Simulation summary

| formula | space group | functional | plasma frequency ωp [eV] | Fermi-surface rms average of vF [×10⁵ m/s] | bulk resistivity × electron mean free path [×10⁻¹⁶ Ω m²] | smallest intraband plasma frequency [eV] | maximum plasma energy ħω_p [eV] | product of bulk resistivity and mean free path (ρ0λ) along the optimal axis [×10⁻¹⁶ Ω m²] |
|---|---|---|---|---|---|---|---|---|
| Ca3Cu4Ge4 | Immm, orthorhombic | DFT (r2SCAN) | 4.44 | 6.19 | 16.0 | 3.85 | 4.90 | 13.4 |